First-principles data

PBEsol ΔSCF on r2SCAN+rVV10 geometries run on a-HfO2 (6.7 OH/nm²), surface O atom (bonded to 2 Hf, and to Hf of the adsorbate; 1.4 Å below the adsorbate-free surface's top heavy atom) beside the adsorbed product of the step O-Hf(NEtMe)3* + H2O → O-Hf(NEtMe)2(OH)* + HNEtMe (earlier: Hf(NEtMe)4 binds at O-H and loses NEtMe as HNEtMe), surface concentration Γ = 0.84 nm⁻² (remark: its lab check passed, but had no case like this; one small patch, and a learned potential made the glass; the product may have lower forms) finished: binding energy E_b of the oxygen 1s level with respect to the vacuum level of the surface without adsorbates (calibrated to one measured line) = 534.58 eV, O 1s CLS relative to the substrate component = 0.07 eV
PBEsol ΔSCF on r2SCAN+rVV10 geometries run on SiO2(101) (α-cristobalite, single SiOH: 4.9 nm⁻²), surface O atom (bonded to Si, and to Ti of the adsorbate; 0.2 Å below the adsorbate-free surface's top heavy atom) beside the adsorbed product of the step O-Ti(C5Me5)(OMe)2* + O3 → O-Ti(OMe)2(C5Me5O3)* (earlier: Ti(C5Me5)(OMe)3 binds at O-H and loses OMe as MeOH), surface concentration Γ = 0.61 nm⁻² (remark: its lab check passed, but had no case like this; the product may have lower forms) finished: binding energy E_b of the oxygen 1s level with respect to the vacuum level of the surface without adsorbates (calibrated to one measured line) = 536.87 eV, O 1s CLS relative to the substrate component = -1.07 eV
r2SCAN ΔSCF on r2SCAN+rVV10 geometries run on hydroxylated α-Al2O3(0001), with 15.3 bridging OH per nm², surface O atom (bonded to 2 Al, and to Sb of the adsorbate; accepting an H bond from O; level with the adsorbate-free surface's top heavy atom) beside the adsorbed product of the step O-H* + Sb(OEt)3 → O-Sb(OEt)2* + EtOH, coverage 0.73 per nm² (remark: its lab check passed, but had no case like this; the product may have lower forms; less sure, as electrons probably drifted into a level that the hole pulls down) finished: binding energy E_b of the oxygen 1s level with respect to the vacuum level of the surface without adsorbates (calibrated to one measured line) = 534.45 eV, O 1s CLS relative to the substrate component = 0.20 eV, final-state term of ΔE_B(O 1s) relative to the substrate peak = -0.19 eV